titanium manganese iron nitride (Ti₃MnFe₂N) (#227) by r2SCAN meta-GGA => ΔH_f -0.7 eV per atom
Sr₃Mn₂Sc₂As₂O₅ (#139) by HSE06 hybrid DFT => maximum atomic magnetic moment μ_max 4.20 μB, J_s 0.00 T
scandium manganese silicide (Sc₄Mn₄Si₇) (#139) by r2SCAN meta-GGA => net magnetization 0.0 μB per atom
iron oxide (Fe₁₁O₁₆) (#74) by r2SCAN+U => average volume per atom 11 Å3/atom